α-cristobalite SiO2(101) surface with 4.9 single silanol groups per nm², band of the Hf-Cl stretch of Cl bonded to Hf (one mode per cell) at the reacting site after the step La-O-H* + HfCl4 → La-O-HfCl3* + HCl (earlier: LaCp3 binds at O-H and loses Cp as CpH, then H2O replaces the grafted group's Cp with OH, releasing CpH (twice)), A_cell = 1.6 nm² by r²SCAN+rVV10 (remark: the product may have lower forms) → average bond length for the stretching mode 2.364 angstrom, Cartesian IFC between the bonded atoms in the bond direction 12.6 eV/Å²